DFT results

- Ga1 H4 Na1 (space group F-43m, No. 216): HISS bulk modulus K 13 GPa
- Al1 As1 B3 P3 (space group Pm, No. 6): r2SCAN bulk modulus K 130 GPa
- Au2 Cd3 (space group P-3m1, No. 164): HSE06 bulk modulus K 80 GPa
- Al4 Co5 Ge1 (space group P4/mmm, No. 123): MACE-MPA-0 (machine-learned potential) bulk modulus K 192 GPa